1. Mn2InCr3Se8 in R-3m: DFT-r2SCAN effective hole mass parallel to the ab plane 1.4 mₑ, hole effective mass along the c axis 1.2 mₑ
2. Ca2SnS4 (calcium tin sulfide) in Ama2, no. 40: r2SCAN+rVV10 mh* (∥ b) 1.0 mₑ, hole eff. mass (a direction) 1.1 mₑ, hole effective mass along the c axis 3.7 mₑ